First-principles data

[BLYP] Sr3Ga3Ge2TaO14 (space group P321), Pb substituting for Ga, 1 in 6 (remark: doubtful: it includes the strain energy of another functional's geometry): substitution energy = 3.17 eV
[BEEF-vdW] Fe2BaSi2 (101) (space group I4/mmm), 11.4 Å film: work function = 4.16 eV
[rVV10] PtHfS3Se (space group Pm), nanosheet, 1 layer (remark: doubtful): electron affinity = 5.41 eV
[r2SCAN] PdNb5Ta2 (space group I4/mmm): lattice constant a = 6.549 Å, lattice constant c = 6.528 Å
[PBEsol] ZnCd3S2Te2 (11-20) (space group P3m1), 4.3 Å film: electron affinity = 3.44 eV
[sX-LDA] InAu2Mg7 (space group I4/mmm): density of states within about 0.4 eV of the Fermi level = 0.340 states/eV per atom
[r2SCAN] η2-CuAl (space group C2/m), cadmium substitutional on aluminum (next to 5 Al and 6 Cu), 1 in 15: substitution energy = 0.63 eV
[r2SCAN] Au2ScMgSi2 (11-20) (space group P-6m2), 8.4 Å film: mean distance to the nearest neighbour = 2.568 Å, distance between the film's outermost nuclei = 6.496 Å, shortest distance between two atoms = 2.473 Å
[r²SCAN+D3(BJ)-ATM] Ti2Zr3N5 (110) (space group I4/mmm), 8.9 Å film: surface energy = 1.70 J/m2
[rVV10] Mo2S3Te (space group P2/m), nanosheet, 3 layers (remark: doubtful): electron affinity = 4.98 eV
[DD-r²SCANH] Rb2KTlI4 (space group P2/m), neutral Tl vacancy, 32-atom cell: net spin moment of the cell = 1 μB, largest spin moment on one atom = 0.110 μB
[MS-PBEl] BiMgBaH (space group P3m1): calculated smallest direct gap = 1.792 eV
[PBEsol] RhMo2V3 (101) (space group P4/mmm), 8.6 Å film: density of states within about 0.2 eV of the Fermi level = 1.028 states/eV per atom
[r2SCAN] AlRh5Sc2B2 (space group P4/mbm): lattice constant a = 9.265 Å, lattice constant c = 3.049 Å
[HSE06] VRh (space group P4/mmm), (101) surface, 10.8 Å film (remark: doubtful: the cells may differ in a second way, such as a distortion that only some of them made, so their differences needn't come from the stated change): work function = 4.56 eV
[PBEsol] Sn3Pb2MgTe6 (space group C2/m): lattice constant a = 19.35 Å, lattice constant b = 4.452 Å, lattice constant c = 8.910 Å, β of the conventional cell = 103.1 °